DFT results

According to r2SCAN+rVV10, N-covered RuAl(110) at a coverage of 8.0 N atoms/nm², starting from the clean surface (1.00 nm² surface cell) (remark: from a provisional projection; r2SCAN+rVV10's magnetism here may be an artefact; this coverage is unstable against its neighbours, or a lower structure was missed) has a mean N-Ru ICOHP (added N bonded to 1 Al and 2 Ru) of -5.29 eV, a mean N-Ru bond order ICOBI (added N bonded to 1 Al and 2 Ru) of 0.82, a mean N-Al ICOHP (added N bonded to 1 Al and 2 Ru) of -6.43 eV and a mean N-Al bond order ICOBI (added N bonded to 1 Al and 2 Ru) of 0.68.